First-principles data

Within HSE06, Al5 Ir3 Pt2 (P4/mmm, no. 123) (remark: doubtful: it includes the strain energy of another functional's geometry) is found to have a formation energy of -1.15 eV per atom.

Within MACE-MPA-0+D3(BJ) (machine-learned potential), Mg4 O7 Zn3 (R-3m, no. 166) (R-3m ordering, 14% unlike pairs) is found to have a formation energy of -2.33 eV per atom.

Within PBEsol, Co5 Mn2 Pt1 (P4mm, no. 99) is found to have a formation energy of 0.06 eV per atom.

Within r2SCAN+rVV10, Au1 Ba1 Mg1 Si2 (I-4m2, no. 119) is found to have a formation energy of -0.50 eV per atom.

Lu2ScNbO7 (Cmcm) was studied in r2SCAN, where its formation energy equals -3.52 eV per atom.

Within HSE06, Be1 Hg3 S4 (P-43m, no. 215) (remark: doubtful: two programs disagree under PBEsol) is found to have a formation energy of -0.40 eV per atom.

CdHgZn2S4 (Aem2) was studied in HSE06, where its formation energy equals -0.70 eV per atom.

Co1 Cs2 F5 (P4/mmm, no. 123) was studied in MS1 (remark: doubtful: it includes the strain energy of another functional's geometry), where its formation energy equals -2.41 eV per atom.